With r²SCAN, we obtain for the recoil ejection of Br from the surface of hydrogen-terminated silicon (100)-(2×1) with singly capped dimer atoms and 1.7 × 10¹⁴ cm⁻² of bromine in place of hydrogen (kick along the outward normal to the Br atom, which has 1 Br-Si bond to the surface and is outermost, 1.18 nm² cell at 0 K) (remark: this method missed its lab check on differences between elements' cohesive energies) a frozen-atom removal energy (to take neutral Br far away with every atom frozen) of 3.66 eV.